Computed values

Within r2SCAN+rVV10, an O dangling bond (backed by two Hf) with F in place of the O near the interface of amorphous HfO2 on monolayer MoS2 (depth in a-HfO2 = 1.2 Å, relative to interface 1) (remark: one site in one model; not checked against measurements) is found to have a passivation reaction energy (negative if exothermic) exchanging atoms with F2 molecules and O2 molecules (Fermi level at mid-gap of monolayer MoS2) of -2.76 eV.